DFT results

crystal	symmetry	case	functional	remark	surface formation energy [J/m²]
TiPt2Cu	P4/mmm	(212) surface	r²SCAN+rVV10	-	2.0
CaGeN2	I-42d	(102) surface	r²SCAN+rVV10	-	1.8
Sr2ScGaO5	Ima2	(211) surface	r2SCAN	-	1.2
MnGa2F6	C2/c	(010) surface	r2SCAN	-	0.4
(001)-oriented orthorhombic Co1 Si2 Y1 surface	#63	ISPIN = 1	r2SCAN	-	1.6
(101)-oriented tetragonal Co1 Ru3 Sc4 surface	#139	-	r2SCAN	-	2.0
(110)-oriented orthorhombic Al2 Cu3 La1 surface	#65	-	r2SCAN	-	1.3
(40-3)-oriented monoclinic Mo13 O33 surface	#5	-	r2SCAN	-	0.7
(001)-oriented orthorhombic Al1 C1 Y1 surface	#63	-	r²SCAN+D4	-	1.4
(010)-oriented orthorhombic C2 N1 Ti3 surface	#71	-	r2SCAN	-	1.6
(001)-oriented monoclinic Gd1 I6 K1 Rb2 surface	#5	-	r²SCAN+rVV10	perhaps lowered by a distortion	0.2
(201)-oriented orthorhombic Bi3 Sc4 Te1 surface	#65	-	PBEsol	-	0.5
(0001)-oriented hexagonal Al2 Fe3 Ge1 surface	#194	-	r²SCAN+rVV10	-	2.1
(310)-oriented tetragonal Ga1 Hf2 In4 surface	#127	-	r2SCAN	-	1.2
(02-21)-oriented rhombohedral F48 S1 Se7 surface	#148	-	r²SCAN+rVV10	-	0.1
(102)-oriented orthorhombic yttrium(III) telluride surface	#70	-	r2SCAN	-	0.5